hexagonal CsAgBrF (P6$_{3}$mc) was studied in r2SCAN+rVV10, where its volume equals 29.4 Å³ per atom. Ti3Pt4Al (Pmma) was studied in DFT-r2SCAN, where its volume equals 15.2 Å³ per atom. monoclinic Sr$_{2}$NiIn$_{2}$ (C2/m) was studied in DFT-r2SCAN, where its volume equals 28.7 Å³ per atom. Within DFT-r2SCAN, La11Fe4Ga9 (Cmmm) is found to have a volume of 24.6 Å³ per atom. rhombohedral Na$_{7}$PaO$_{6}$ (R3) was studied in DFT-r2SCAN, where its volume equals 14.3 Å³ per atom. tetragonal LaPt$_{2}$GaSi (P4/nmm) was studied in DFT-r2SCAN, where its volume equals 18.9 Å³ per atom. Within DFT-r2SCAN, tetragonal Cu$_{5}$SnAs (P4/mmm) is found to have a volume of 14.6 Å³ per atom. tetragonal La$_{2}$MgIr$_{3}$Sn$_{4}$ (P-4m2) was studied in DFT-r2SCAN, where its volume equals 22.8 Å³ per atom. Within DFT-r2SCAN, rhombohedral YPt$_{4}$Zn$_{2}$Al (R-3m) is found to have a volume of 16.5 Å³ per atom. dipotassium hexachlororuthenate (K2RuCl6) (C2/m, no. 12) was studied in r2SCAN+rVV10, where its volume equals 24.9 Å³ per atom. Within DFT-r2SCAN, orthorhombic La$_{4}$AgGaO (Cmcm) is found to have a volume of 27.6 Å³ per atom. tetragonal MnPd$_{2}$Ag (I4/mmm) was studied in DFT-r2SCAN, where its volume equals 15.5 Å³ per atom. Within DFT-r2SCAN, cubic Sc$_{2}$GaS$_{4}$ (Fd-3m) is found to have a volume of 20.5 Å³ per atom. Within DFT-r2SCAN, hexagonal KNaBeH$_{4}$ (P6$_{3}$) is found to have a volume of 14.0 Å³ per atom. tetragonal FeIr$_{2}$Al$_{3}$ (P4/mmm) was studied in DFT-r2SCAN, where its volume equals 12.8 Å³ per atom. Within r2SCAN+rVV10, RbPuGeSe3 (P21/m) is found to have a volume of 31.7 Å³ per atom. trigonal ordered Hf$_{0.5}$Ti$_{1.5}$CSb (P3m1) was studied in DFT-r2SCAN, where its volume equals 15.5 Å³ per atom. Within r2SCAN+U, orthorhombic PbCdCoO$_{4}$ (Imma) is found to have a volume of 13.5 Å³ per atom. Within r2SCAN+rVV10, monoclinic ordered Cs$_{0.5}$Li$_{0.5}$MgCl$_{3}$ (C2/c) is found to have a volume of 30.5 Å³ per atom. tetragonal CuMnSbO$_{6}$ (P4$_{2}$nm) was studied in r2SCAN+U, where its volume equals 10.2 Å³ per atom. Within DFT-r2SCAN, orthorhombic Ba$_{3}$PdAu (Amm2) is found to have a volume of 39.9 Å³ per atom. Within DFT-r2SCAN, VFeRhZn (F-43m) is found to have a volume of 12.8 Å³ per atom. cubic Rb$_{2}$LiPuF$_{6}$ (Fm-3m) was studied in DFT-r2SCAN, where its volume equals 16.4 Å³ per atom. orthorhombic MnNpSe$_{3}$ (Cmcm) was studied in DFT-r2SCAN, where its volume equals 23.0 Å³ per atom.